Calculated properties

amorphous Ga-Zn oxide (Ga:Zn = 5:1), O atom (bonded to 3 Ga at 1.91 to 1.98 Å), defect-free, quenched sample 8 / HSE06 on r2SCAN geometries (remark: such values missed their lab check; a learned potential made the glass) / quadrupole coupling C_Q of ¹⁷O: 6.06 MHz
amorphous oxide of Ga and Zn in the atomic ratio 2:1, O atom (bonded to 1 Ga and 2 Zn; 3.06 Å from the defect) at an O vacancy holding one H (charge +1; as H on metal; the missing O was bonded to 2 Ga and 1 Zn; nearest metals Zn at 1.9 Å, Ga at 2.0 Å, Ga at 2.5 Å, Ga at 3.1 Å and Ga at 3.2 Å) / r²SCAN (remark: such values missed their lab check; a learned potential made the glass) / quadrupole coupling C_Q of ¹⁷O: 5.54 MHz / field-gradient asymmetry η: 0.60
amorphous oxide of Ga and Zn in the atomic ratio 1:5, O atom (bonded to 1 Ga and 2 Zn at 1.84 to 1.91 Å), defect-free, melt-quenched sample 4 / HSE06 on r2SCAN geometries (remark: such values missed their lab check; a learned potential made the glass) / quadrupole coupling C_Q of ¹⁷O: 5.54 MHz
amorphous oxide of In and Ga in the atomic ratio 2:1, O atom (bonded to 2 In and 1 Ga; 2.60 Å from the defect) at an O vacancy holding one H (charge -1; as H on metal; the missing O was bonded to 2 In and 2 Ga; nearest metals In at 1.9 Å, Ga at 1.9 Å, Ga at 2.1 Å, In at 2.6 Å and Ga at 3.5 Å) / LAK on r2SCAN geometries (remark: such values missed their lab check; a learned potential made the glass; metals trap two of the electrons, and in HSE06 such forms are almost never as stable as charge +1) / quadrupole coupling C_Q of ¹⁷O: 4.60 MHz
amorphous oxide with a metal composition of In:Ga:Zn = 3:2:1, O atom (bonded to 1 In, 1 Ga and 2 Zn at 1.82 to 2.36 Å), defect-free, melt-quenched sample 8 / HSE06 on r2SCAN geometries (remark: such values missed their lab check; a learned potential made the glass) / quadrupole coupling C_Q of ¹⁷O: -3.03 MHz
amorphous In-Zn oxide (In:Zn = 1:5), O atom (bonded to 4 Zn at 1.95 to 2.05 Å), defect-free, quenched sample 5 / r²SCAN (remark: such values missed their lab check; a learned potential made the glass) / quadrupole coupling C_Q of ¹⁷O: -2.00 MHz / field-gradient asymmetry η: 0.34
amorphous oxide with a metal composition of In:Ga:Zn = 2:3:1, O atom (bonded to 1 In and 2 Ga; 3.63 Å from the defect) at an O vacancy holding two H (charge +2; as one H on metal and a hydroxyl; the missing O was bonded to 1 In and 2 Ga; nearest metals Ga at 1.8 Å, In at 2.2 Å, Ga at 2.5 Å, Ga at 3.4 Å and Ga at 3.8 Å) / LAK on r2SCAN geometries (remark: such values missed their lab check; a learned potential made the glass) / quadrupole coupling C_Q of ¹⁷O: 4.10 MHz
amorphous oxide with a metal composition of In:Ga:Zn = 1:2:1, O atom (bonded to 1 Ga and 3 Zn at 1.88 to 2.11 Å), defect-free, melt-quenched sample 6 / HSE06 on r2SCAN geometries (remark: such values missed their lab check; a learned potential made the glass) / quadrupole coupling C_Q of ¹⁷O: 5.01 MHz